Simulation summary

Co2ZnSi (Fm-3m, #225) by DFT (r2SCAN) => average volume per atom 10.8 Å3/atom
AgPN2 (I-42d) by hybrid DFT (HSE06) => average volume per atom 11.0 Å3/atom
Co3Ga (P4/mmm, #123) by DFT (r2SCAN) => compression modulus 177 GPa
LaW2As5 (P-1, #2) by r2SCAN+rVV10 => average volume per atom 20.3 Å3/atom
ReSi3 (Fddd, #70), no spin by DFT (r2SCAN) => theoretical density 7.83 g/cc, energy of cohesion 5.46 eV atom⁻¹, D(E_F) 0.276 per eV per atom
Au2NbSbO6 (C2/m), (11-1) surface by DFT (r2SCAN) => E_surf 0.86 J/m²
YNi2 (Cmcm), (011) surface, no spin by DFT (r2SCAN) => E_surf 1.40 J/m²
K6OSe2 (Cmce, #64) by DFT (r2SCAN) => net spin moment 0.00 μB/atom
BiCuNi2O6 (R-3, #148) by r2SCAN+U+rVV10 => average volume per atom 10.7 Å3/atom
Mn2Co4GeP (P4/mmm, #123) by DFT (r2SCAN) => enthalpy of formation -0.32 eV atom⁻¹
molybdenum monocarbide (I41md, #109), (105) facet by DFT (r2SCAN) => E_surf 3.46 J/m²
Zn2V3O8 (P43212, #96) by hybrid DFT (HSE06) => theoretical direct band gap 2.80 eV, theoretical density 4.73 g/cc, formation energy with respect to competing phases 15 meV atom⁻¹
YInN2 (R3m, #160) by DFT (r2SCAN) => average volume per atom 15.3 Å3/atom
CuWF8 (P63/mmc) by r2SCAN+rVV10 (remark: the magnetic order is undecided) => net spin moment 0.00 μB/atom
Au2RuO5 (Imma, #74) by r2SCAN+rVV10 => average volume per atom 14.3 Å3/atom
TiGaSn (P4/nmm, #129) by DFT (r2SCAN) => theoretical density 6.81 g/cc, formation energy with respect to competing phases 50 meV atom⁻¹, energy of cohesion 3.92 eV atom⁻¹, D(E_F) 0.57 per eV per atom
Mg3Ni3Sb2 (R-3m, #166) by the learned potential PET-OMATPES, at its own relaxed structure and not DFT's => equilibrium volume predicted by a machine-learned interatomic potential 17.62 Å3/atom, formation energy from a machine learning potential at its own optimized geometries -0.169 eV atom⁻¹, machine-learned force field energy above the hull of competing phases at MLFF-optimised geometries 205 meV atom⁻¹
Fe2NiGa (P4/nmm) by DFT (r2SCAN) => theoretical density 8.50 g/cc, formation energy with respect to competing phases 2 meV atom⁻¹, energy of cohesion 4.41 eV atom⁻¹, D(E_F) 0.52 per eV per atom
InMo3S3 (P63/m, #176), (21-30) facet by r2SCAN+rVV10 => E_surf 0.33 J/m²
magnesite (magnesium carbonate) (R-3c, #167) by diffusion Monte Carlo on cohesion (with LDA's fixed nodes) => diffusion Monte Carlo cohesive energy 5.72 eV atom⁻¹; vs measured: cohesive energy 2725 kJ/mol, or 5.649 eV per atom (standard enthalpy of atomisation)
Cr2HfGeSe6 (Fdd2, #43) by DFT (r2SCAN) => compression modulus 49 GPa
BeTe (F-43m) by hybrid DFT (HSE06) => theoretical E_g 2.67 eV; vs measured: band gap 2.8 eV
MnRuSb2 (P-3m1, #164) by r2SCAN+rVV10 => enthalpy of formation -0.23 eV atom⁻¹
PtIn2 (Fm-3m, #225) by DFT (r2SCAN) => theoretical density 10.73 g/cc, formation energy with respect to competing phases -50 meV atom⁻¹, D(E_F) 0.37 per eV per atom; vs measured: density 10.94 g/cm³ (damiaoite, given as specific gravity)